## AgNCO in P2<sub>1</sub>/m, monoclinic
HSE06+D3(BJ) results
theoretical width of the largest electronic gap close to E<sub>F</sub>: 3.225 eV
theoretical energy gap between occupied and unoccupied states: 3.225 eV